{"formula": "chalcopyrite LiInSe2", "sg": "I-42d", "xc": "HSE06+D3", "formation energy [eV per atom]": -1.01}
{"formula": "HfSiAs", "sg": "I4/mmm", "xc": "r2SCAN", "formation energy [eV per atom]": -0.69}
{"formula": "Ti2Nb5Ga3Al20", "sg": "Cmmm", "xc": "r2SCAN", "formation energy [eV per atom]": -0.41}
{"formula": "RhCuAl2", "sg": "Cmme", "xc": "r²SCAN+rVV10", "formation energy [eV per atom]": -0.74}
{"formula": "La3ZnAlO7", "sg": "P63", "xc": "r2SCAN", "formation energy [eV per atom]": -3.25}
{"formula": "Rb3CuF6", "sg": "P21/c", "xc": "r2SCAN", "formation energy [eV per atom]": -2.55}
{"formula": "Cu29Be3Ge4", "sg": "P31m", "xc": "r2SCAN", "formation energy [eV per atom]": 0.02}
{"formula": "W2Ni9Pt", "sg": "I4/mmm", "xc": "r2SCAN", "formation energy [eV per atom]": -0.07}